DFT results

LaMg5Rh2 in Immm, orthorhombic
functional: r²SCAN
interband ε2 (3 eV): 9.9
interband ε2 (5 eV): 4.0

VNi12Ge3 in P4/mmm
functional: r²SCAN
volume: 11.0 Å³ per atom